First-principles data

Within r2SCAN meta-GGA, the (001) face of Tl2TeCl2Br4 (space group C2/m, #12) (film 12.1 angstroms in thickness) is found to have an E_vac − E_CBM of 4.17 eV.